{"formula": "the reaction Co(CO)3(NO)(g) + 9/4 SiH3Cl(g) → CoSi2(s) + 1/4 SiCl2(g) + 3 CO(g) + 7/4 HCl(g) + NH3(g) + H2O(g)", "xc": "rev-vdW-DF2", "remark": "this method missed its lab check, putting depositions too far uphill", "reaction energy from total electronic energies [eV]": -0.49, "ΔG at 200 °C with each gas at 1 bar [eV]": -2.58, "ΔG at 300 °C with each gas at 1 bar [eV]": -3.05, "ΔG at 400 °C with each gas at 1 bar [eV]": -3.51}
{"formula": "the reaction Ir(EtCp)(cod)(g) + 1/2 Si2Cl6(g) + 4 H2(g) → IrSi(s) + cyclo[C(CHCH3)CHCHCHCH](g) + 2 C2H4(g) + C2H2(g) + 2 CH4(g) + 3 HCl(g)", "case": "cod: 1,5-cyclooctadiene", "xc": "RPBE//rev-vdW-DF2", "remark": "this method missed its lab check, putting depositions too far uphill", "reaction energy from total electronic energies [eV]": 1.41, "ΔG at 200 °C with each gas at 1 bar [eV]": -1.90, "ΔG at 300 °C with each gas at 1 bar [eV]": -2.59, "ΔG at 400 °C with each gas at 1 bar [eV]": -3.27}
{"formula": "reaction Ir(acac)(CO)2(g) + 3 (CH3)2NNH2(g) → Ir(s) + 3 CH3NCH2(g) + 3 HCN(g) + 4 CO(g) + 13/2 H2(g)", "case": "acac: acetylacetonate", "xc": "RPBE//rev-vdW-DF2", "remark": "this method missed its lab check, putting depositions too far uphill", "reaction energy from total electronic energies [eV]": 8.32, "ΔG at 200 °C with each gas at 1 bar [eV]": -2.30, "ΔG at 300 °C with each gas at 1 bar [eV]": -4.09, "ΔG at 400 °C with each gas at 1 bar [eV]": -5.90}
{"formula": "reaction Ru(acac)2(CO)2(g) + 1/2 Si2H6(g) → RuSi(s) + 2 CH3CHO(g) + 2 C2H4(g) + 4 CO(g) + 1/2 H2(g)", "case": "acac: acetylacetonate", "xc": "RPBE//rev-vdW-DF2", "remark": "this method missed its lab check, putting depositions too far uphill", "reaction energy from total electronic energies [eV]": 3.40, "ΔG at 200 °C with each gas at 1 bar [eV]": -2.28, "ΔG at 300 °C with each gas at 1 bar [eV]": -3.36, "ΔG at 400 °C with each gas at 1 bar [eV]": -4.43}